First-principles data

ordered InSb0.5As0.5 in P1 by PET-OMat-S (machine-learned potential) → relative energy vs. Cm ordering 0.847 meV per atom
GaAlAsSb in R3m, on the lattice of GaAlPSb by HSE06@PBE → calculated minimum direct band gap 1.135 eV
B2 cobalt aluminide in Pm-3m by DFT-LDA → atomic volume 10.9 Å³/atom
Ruddlesden-Popper Sr2ZrO4 in I4/mmm, at 4 GPa by rVV10 → hole effective mass (harmonic mean over directions) 1.473 m₀